Formula, Symmetry, System, Method, Remark, Defect formation energy [eV]
cubic InIr3B, Pm-3m, "neutral indium-site vacancy (VIn), 40-atom cell, from the pure elements", DFT-PBEsol, -, 2.94
hexagonal InAg, P6/mmm, "neutral indium-on-silver antisite (InAg), 36-atom cell, In-rich", hybrid DFT (HSE06), doubtful: it includes the strain energy of another functional's geometry, 0.48
CaH2ZnSiO5, Cc, "neutral H vacancy (site 2 of 2), 40-atom cell, from the pure elements", r2SCAN+D3(BJ), doubtful: it includes the strain energy of another functional's geometry, 3.23
mercury pyroantimonate pyrochlore, -, "neutral mercury-on-antimony antisite (HgSb), 44-atom cell, from the pure elements", DFT (r2SCAN), "doubtful: a missing or small moment may come from starting with too little spin, or none", 8.27
hexagonal Sc8Se, P-62m, "neutral scandium self-interstitial (Sc_{i}), 27-atom cell, Se-rich", TPSS, doubtful: it includes the strain energy of another functional's geometry, 3.20
hexagonal AuPdO2, P63/mmc, "neutral palladium-on-gold antisite (PdAu), 32-atom cell, from the pure elements", rev-vdW-DF2, doubtful: it includes the strain energy of another functional's geometry, -0.37
rhombohedral Ir3VY2, R-3m, "neutral vanadium-site vacancy (v_{V}), 24-atom cell, from the pure elements", r2SCAN+SOC, doubtful: it includes the strain energy of another functional's geometry, 2.23
hexagonal Al6Pd4Ca, P-6m2, "neutral aluminum self-interstitial (Al_{i}), 33-atom cell, from the pure elements", DFT (r2SCAN), -, 1.23
monoclinic AlCu2Ni, Cm, "neutral copper-on-nickel antisite (CuNi), 36-atom cell, from the pure elements", DFT (LDA), doubtful: it includes the strain energy of another functional's geometry, 0.23
triclinic VTi4ZrN6, P1, "neutral nitrogen-site vacancy (v_{N}) (next to 5 Ti and 1 V), 36-atom cell, from the pure elements", PET-OMat-S (machine-learned potential), -, 2.52
Ca4PAsBr2, P2/m, "neutral Ca vacancy (next to 1 As, 3 Br and 2 P), 32-atom cell, from the pure elements", hybrid DFT (HSE06), doubtful: it includes the strain energy of another functional's geometry, 4.79
W2Ag2CuAl3, P4mm, "neutral Cu-on-Ag antisite, 32-atom cell, from the pure elements", DFT-PBEsol, -, -0.34
tetragonal CoCrV2, P4/mmm, "neutral cobalt-on-chromium antisite (Co_{Cr}), 32-atom cell, from the pure elements", SevenNet-l3i5 (machine-learned potential), doubtful: it relaxed to a cell whose proportions differ from the given one's by over 8%, 0.14
orthorhombic Na2CsH2F, Immm, "neutral sodium-site vacancy (VNa), 30-atom cell, from the pure elements", SevenNet-0 (machine-learned potential), doubtful: it relaxed to a cell whose proportions differ from the given one's by over 8%, 1.63
PtNi5Al6, P4/mmm, "neutral Al vacancy (site 2 of 3), 48-atom cell, from the pure elements", DFT (r2SCAN), -, 1.87
monoclinic Pt5Ge, C2/m, "neutral platinum-site vacancy (VPt) (next to 1 Ge and 11 Pt), 36-atom cell, Pt-rich", MACE-MPA-0 (machine-learned potential), -, 0.67
trigonal Al3InP2As2, P3m1, "neutral phosphorus-on-aluminum antisite (PAl) (next to 4 P), 32-atom cell, from the pure elements", DFT-PBEsol, -, 2.52
monoclinic Al2ScB3N6, Cm, "neutral boron-site vacancy (VB) (site 2 of 3), 36-atom cell, from the pure elements", optB86b-vdW, doubtful: it includes the strain energy of another functional's geometry, 4.66
monoclinic Al5GaAs3Sb3, Pm, "neutral aluminum-on-antimony antisite (AlSb) (site 2 of 3), 48-atom cell, from the pure elements", AM05, doubtful: it includes the strain energy of another functional's geometry, 2.53
monoclinic GaInSTe, Pm, "neutral sulfur-site vacancy (VS) (next to 1 Ga and 2 In), 32-atom cell, from the pure elements", DFT-PBEsol, -, 2.22
orthorhombic PtCo2, Pnma, "neutral cobalt-on-platinum antisite (CoPt), 24-atom cell, Co-rich", MACE-MPA-0 (machine-learned potential), -, 0.14
Ba4Sr5Ir, I4/mmm, "neutral Sr vacancy (14-fold site), 30-atom cell, from the pure elements", r2SCAN+SOC, doubtful: it includes the strain energy of another functional's geometry, 1.39
In4Al2N5As, Cm, "neutral N vacancy (next to 1 Al), 36-atom cell, from the pure elements", MACE-MPA-0 (machine-learned potential), -, 1.73
hexagonal InTlSb4, P6/mmm, "neutral indium-on-thallium antisite (InTl), 36-atom cell, from the pure elements", MS2, doubtful: it includes the strain energy of another functional's geometry, 0.21
SnGe8Si3, Cm, "neutral Si vacancy (next to 3 Ge and 1 Si), 24-atom cell, from the pure elements", PET-OMat-S (machine-learned potential), doubtful: a label or description may not fit the structure that was computed, 1.65
trigonal Al3Cu4PtCo2, P3m1, "neutral copper-on-cobalt antisite (CuCo) (11-fold site), 30-atom cell, from the pure elements", r2SCAN+rVV10, -, -0.55
trigonal Ag2LaSrGe2, P-3m1, "neutral interstitial hydrogen (H_{i}), 24-atom cell, from the pure elements", BLYP, doubtful: it includes the strain energy of another functional's geometry, -0.17
trigonal W2Ta3TiN6, P3m1, "neutral nitrogen-site vacancy (VN) (site 1 of 6), 48-atom cell, from the pure elements", PET-OMat-S (machine-learned potential), -, 4.09
tetragonal Al3Ru6Nb2Ti, I4/mmm, "neutral ruthenium-on-niobium antisite (RuNb), 24-atom cell, from the pure elements", DFT (r2SCAN), -, 2.41
cubic CdSrCs2Cl6, Fm-3m, "neutral cadmium-on-strontium antisite (CdSr), 40-atom cell, from the pure elements", r2SCAN+D4, doubtful: it includes the strain energy of another functional's geometry, 4.41
rhombohedral Pb2NaCsBr6, R3, "neutral bromine-site vacancy (VBr) (site 2 of 2), 30-atom cell, from the pure elements", DFT-PBEsol, -, 3.00
Sb2Te5, -, "neutral antimony-on-tellurium antisite (SbTe) (4-fold site) in a sheet, 35-atom cell, Sb-rich", SOGGA, doubtful: it includes the strain energy of another functional's geometry, 0.61